{"formula": "NbBaSbO₆", "sg": "Cm", "xc": "PBEsol", "lowest optical phonon at the zone centre (negative if imaginary) [cm⁻¹]": 83.16, "mean electronic relative permittivity": 4.030, "long-wavelength refractive index (mean over directions)": 2.007}
{"formula": "TiWHf₂Si₄", "sg": "Pmm2", "xc": "r²SCAN", "density of states within about 0.2 eV of the Fermi level [states/eV per atom]": 0.525}